Computed values

compound & symmetry & method & remark & mixing energy relative to HfSSe and HfSTe in the P$\bar{3}$m1 structure [meV/atom] \\
\hline
Hf6 S6 Se1 Te5 & P31m, #157 & LDA & doubtful: it includes the strain energy of another functional's geometry & 2.255 \\